DFT results

Task: estimate the RPBE result for LuHg8Ga (R-3m) (compare: mixture).
Answer: DFT-RPBE band gap energy E_g 0.00 eV

Task: estimate the RPBE result for Co3B (Pnma, orthorhombic) (compare: mixture).
Answer: DFT-RPBE band gap energy E_g 0.00 eV
When it is measured, the band gap is 0 eV (a metal, no gap).